When wurtzite-structure AlN with 25% of its cation sites occupied by Sc (film orientation (0001), biaxial strain -2%, one Al36Sc12N48 SQS, switching path: uniform, via layered hexagonal) is calculated with r2SCAN+rVV10, the ½ΔP on switching, c-axis component is 128.8 μC/cm², the mean anion travel with respect to the cation sublattice is 1.202 angstrom and the Z* of an anion averaged over its travel is -2.94 e.
We ran r²SCAN on wurtzite-structure Al0.75Sc0.25N with 8.33% of its cation sites occupied by B (film orientation (0001), biaxial strain -2%, one Al32Sc12B4N48 SQS, switching path: uniform, via layered hexagonal) and found that its ½ΔP on switching, c-axis component is 129.7 μC/cm².
When wurtzite-structure ZnO with 66.7% of its cation sites occupied by Mg (film orientation (0001), biaxial strain +1%, one Mg32Zn16O48 SQS, switching path: uniform, via layered hexagonal) is calculated with r2SCAN+rVV10, the ½ΔP on switching, c-axis component is 73.0 μC/cm², the mean anion travel with respect to the cation sublattice is 1.059 angstrom and the Z* of an anion averaged over its travel is -2.03 e.
When the noncentrosymmetric orthorhombic Pca2₁ polymorph of ZrO2 ((111)-oriented layer strained biaxially by +2%, whole-crystal polarization flip where former spacer layers turn polar and former polar layers turn into spacers) is calculated with r2SCAN+rVV10 (remark: not checked against measurements), the ½ΔP on switching, c-axis component is 47.6 μC/cm² and the out-of-plane spontaneous polarisation is 27.2 μC/cm².
When wurtzite-structure AlN with 33.3% of its cation sites occupied by Sc (film orientation (0001), biaxial strain 0%, one Al32Sc16N48 SQS, switching path: uniform, via layered hexagonal) is calculated with r2SCAN+rVV10, the ½ΔP on switching, c-axis component is 110.5 μC/cm², the mean anion travel with respect to the cation sublattice is 1.051 angstrom and the Z* of an anion averaged over its travel is -3.02 e.
When wurtzite Al0.67Sc0.33N with Ga on 16.7% of the cation sites ((0001) film at -3% biaxial strain, one quasi-random Al24Sc16Ga8N48 cell, uniform polarization reversal through the layered hexagonal structure) is calculated with r²SCAN, the ½ΔP on switching, c-axis component is 130.2 μC/cm².
When wurtzite AlN with Sc on 8.33% of the cation sites ((0001) film at 0% biaxial strain, one quasi-random Al44Sc4N48 cell, uniform polarization reversal through the layered hexagonal structure) is calculated with r2SCAN+rVV10, the ½ΔP on switching, c-axis component is 129.3 μC/cm², the mean anion travel with respect to the cation sublattice is 1.155 angstrom and the Z* of an anion averaged over its travel is -2.98 e.
We ran r²SCAN on wurtzite-structure AlN with 25% of its cation sites occupied by B (zero pressure, single Al36B12N48 SQS realization, uniform (no nucleation or domain walls) switching through the layered hexagonal structure) and found that its ½ΔP on switching, c-axis component is 144.8 μC/cm².
We ran r²SCAN on wurtzite Al0.67Sc0.33N with Ga on 33.3% of the cation sites (stress-free, one quasi-random Sc16Al16Ga16N48 cell, uniform polarization reversal through the layered hexagonal structure) and found that its ½ΔP on switching, c-axis component is 115.0 μC/cm².
When wurtzite Al0.75Sc0.25N with Y on 8.33% of the cation sites ((0001) film at -2% biaxial strain, one quasi-random Al32Sc12Y4N48 cell, uniform polarization reversal through the layered hexagonal structure) is calculated with r2SCAN+rVV10, the ½ΔP on switching, c-axis component is 121.1 μC/cm², the mean anion travel with respect to the cation sublattice is 1.186 angstrom and the Z* of an anion averaged over its travel is -2.94 e.
When charge-compensated wurtzite Al0.75Sc0.25N with 4.17% of the cation sites and 4.17% of the N sites vacant (zero pressure, single Al34Sc12N46 SQS realization, uniform (no nucleation or domain walls) switching through the layered hexagonal structure) is calculated with LDA, the ½ΔP on switching, c-axis component is 93.3 μC/cm².
When wurtzite-structure Al0.75Sc0.25N with 12.5% anion-site occupancy by oxygen and 4.17% charge-compensating metal-site vacancies (zero pressure, single Al34Sc12N42O6 SQS realization, uniform (no nucleation or domain walls) switching through the layered hexagonal structure) is calculated with LDA, the ½ΔP on switching, c-axis component is 106.3 μC/cm².